First-principles data

Au₂EuGe₂ (I4/mmm), (100)-oriented surface, thickness t = 8.8 Å; DFT-r2SCAN; electron spin polarization in an energy window around EF: 55.40 %; largest atomic spin magnetic moment: 6.546 μ_B
gadolinium tritelluride (GdTe₃), bromine-for-tellurium substitution (6-fold site) in a sheet, site fraction 1/24; DFT-PBEsol (remark: doubtful); electron spin polarization in an energy window around EF: -10.70 %